Task: estimate the MS1 result for the Ag2TeO3(001) surface (#14) (7.2-Å-thick slab) (remark: doubtful: it includes the strain energy of another functional's geometry).
Answer: surface energy γ 0.25 J/m^2

Q: What does r2SCAN+rVV10 give for Ag2TeS (#36)?
A: The N(E) within ~0.2 eV of EF is 0.106 states/eV per atom.

Q: What does r²SCAN give for the neutral point defect Mg_Pd (next to 8 Pd and 4 Sc) in MgScPd6 intermetallic (#123) (32-atom supercell)?
A: The N(E) within ~0.4 eV of EF is 0.659 states/eV per atom.

Task: estimate the rVV10 result for the vanadium molybdenum sulfide V2MoS6 (#12).
Answer: E_f -0.91 eV atom⁻¹